Task: estimate the r2SCAN result for Au₂In₃ (space group P6₃/mmc).
Answer: lattice parameter along the a axis 4.488 angstrom, length of lattice vector c 13.34 angstrom, theoretical density 10.54 g/cm^3, mean nearest-neighbour distance 2.811 angstrom and shortest nearest-neighbor distance 2.777 angstrom

Q: What does r²SCAN+rVV10 give for a (110)-oriented Mg₂Cr₂O₇ surface (space group C2/m) (d_slab = 14.8 Å)?
A: The magnetization M is 0.2 Bohr magnetons per atom.

Task: estimate the PBEsol result for a neutral Si vacancy in YCuSi (space group P-6m2) (36-atom cell) (remark: doubtful: it relaxed to a cell whose proportions differ from the given one's by over 8%).
Answer: electronic density of states near the Fermi level (within about 0.4 eV) 0.608 states/eV per atom

Q: What does r2SCAN give for Cd substituting for Y (site 2 of 2) in YInO3 (space group P63cm) (1 in 6)?
A: The lattice parameter along the a axis is 6.287 angstrom, the length of lattice vector c is 12.32 angstrom, the average bond length at the dopant site (7 nearest neighbors) is 2.431 angstrom and the ΔV_atom/V_atom is 0.071 %.

Q: What does r²SCAN-L give for ThBrCl (space group P2₁/m) (remark: doubtful)?
A: The electronic density of states near the Fermi level (within about 0.2 eV) is 0.472 states/eV per atom.

Q: What does r²SCAN+SOC give for a (001)-oriented HfTa₂Nb₂C₅ surface (space group C2/m) (d_slab = 10.0 Å) (remark: doubtful: it includes the strain energy of another functional's geometry)?
A: The surface energy γ is 2.6 J/m2.

Q: What does SevenNet-l3i5 (machine-learned potential) give for Al₃B₃As₄Sb₂ (space group P3m1)?
A: The bulk modulus B is 69 GPa.

Q: What does HISS give for substitutional lithium on the indium site (site 1 of 2) in super-Cmcm InSb (1 of 12 replaced)?
A: The electronic density of states near the Fermi level (within about 0.4 eV) is 0.264 states/eV per atom.

Q: What does PBEsol give for a neutral nitrogen-site vacancy in Zr₂GaN (space group R3m) (28-atom cell, chemical potentials of the pure elements)?
A: The formation energy is 4.8 eV.

Task: estimate the PBEsol result for Cr₉Ru₄ (space group R3̄m).
Answer: electronic density of states near the Fermi level (within about 0.4 eV) 1.072 states/eV per atom

Task: estimate the mBEEF result for a (001)-oriented CoNi₂Al₂ surface (space group I4/mmm) (d_slab = 21.5 Å) (remark: doubtful: it includes the strain energy of another functional's geometry).
Answer: surface energy γ 2.2 J/m2

Task: estimate the HSE06 result for substitutional phosphorus on the sulfur site (5-fold site) in SrYCuS₃ (space group Cmcm) (1 of 18 replaced) (remark: doubtful: it includes the strain energy of another functional's geometry).
Answer: substitutional energy 3.3 eV

Task: estimate the rev-vdW-DF2 result for a (112̄0)-oriented TiCu₂Al₄ surface (space group R3m) (d_slab = 4.2 Å).
Answer: calculated energy gap 0.0 eV

Q: What does r²SCAN+rVV10 give for Lu₃Sc₃Ru₄Al₂ (space group I4/mmm)?
A: The electronic density of states near the Fermi level (within about 0.4 eV) is 0.476 states/eV per atom.

Q: What does PBEsol give for a neutral scandium-site vacancy (site 1 of 2) in Sc₄InAlN₆ (space group P2/m) (24-atom cell, chemical potentials of the pure elements)?
A: The formation energy is 9.1 eV.

Task: estimate the BLYP result for ordered BaZnGe₀.₅Sn₀.₅ (space group P6̄m2).
Answer: electronic density of states near the Fermi level (within about 0.4 eV) 0.287 states/eV per atom

Q: What does GW (G0W0@r²SCAN) give for Ga substituting for Zn in Ag2ZnCl4 (space group I-4) (1 in 5)?
A: The calculated width of the largest electronic gap close to EF is 2.154 eV and the calculated electronic gap between occupied and empty levels is 1.412 eV.

Task: estimate the LDA result for the (001) surface of RbZnI3 (space group C2/m) (11.7 Å film).
Answer: ionisation energy 5.9 eV

Q: What does PBEsol give for MgCd4Se5 (space group Cm)?
A: The softest optical mode frequency at q = 0 (negative if unstable) is 38.73 cm-1.

Q: What does HSE06 give for a neutral barium-site vacancy (site 1 of 2) in Ba₃Fe₂BiO₉ (space group P3̄m1) (30-atom cell, chemical potentials of the pure elements) (remark: doubtful: it includes the strain energy of another functional's geometry)?
A: The formation energy is 11.7 eV.

Q: What does r2SCAN give for a (110) slab of AuAg₈ (slab thickness ca. 12 Å, Miller indices {100} referred to the underlying cubic lattice)?
A: The E_vac − EF is 4.2 eV.

Q: What does rev-vdW-DF2 give for substitutional lead on the tin site in SnPt₄Se₁₀ (space group P3̄m1) (1 of 4 replaced) (remark: doubtful: the average over energy may be far from the value at the Fermi level itself, and can even change the other way)?
A: The electronic density of states near the Fermi level (within about 0.4 eV) is 0.199 states/eV per atom.

Task: estimate the r²SCAN+rVV10 result for a (100)-oriented SrNiGe₃ surface (space group I4mm) (d_slab = 8.7 Å).
Answer: E_vac − EF 3.9 eV

Q: What does MACE-MPA-0 (machine-learned potential) give for a neutral indium-site vacancy (site 1 of 4) in In₇As₂Sb₅ (space group C2/m) (42-atom cell, chemical potentials of the pure elements)?
A: The formation energy is 0.6 eV.